Crystal, Space group, Functional, Lowest ω_opt(Γ) (< 0 if imaginary) [cm-1]
ZrTi5C4, P3m1, GFN1-xTB (tight binding), -66.14